Simulation summary

formula; symmetry; functional; remark; LaCuO₃–YCuO₃ mixing energy (R3̄c endmembers as reference) [meV/atom]
LaYCu2O6; R32; HSE06; doubtful: the cell and its end members may not have kept one structure; 10.61